Computed values

At the r²SCAN level, an O atom (bonded to 2 In and 1 Ga; 2.99 Å from the defect) at interstitial H (charge +1; as a hydroxyl; nearest metals Zn at 2.5 Å, Ga at 2.6 Å, In at 2.6 Å, Zn at 2.9 Å and In at 3.1 Å) in amorphous InGaZnO4 (cooled at 270 K/ps) (remark: not checked against measurements; a learned potential made the glass; without the cell's charged background, about 0.2 eV higher per unit of positive charge; with the core hole its sign may differ) shows an initial-state O 1s binding-energy shift (relative to its element's mean in the defect-free film) of -0.37 eV and an initial-state O 1s binding-energy shift (relative to the same atom without the defect) of 0.10 eV.